Calculated properties

HSE run on ZnInAsSe [R3m], +1.5% biaxial strain in the (0001) plane finished: a-axis length = 4.264 angstrom, lattice parameter c = 20.23 angstrom, ρ = 5.225 g/cm3, mean NN distance = 2.521 angstrom, shortest As nearest-neighbour distance = 2.447 angstrom, maximum first-shell As–neighbour separation r_max = 2.605 angstrom
HSE run on PbHg2SnS4 [Pmmm] finished: computed bandgap = 0.00 eV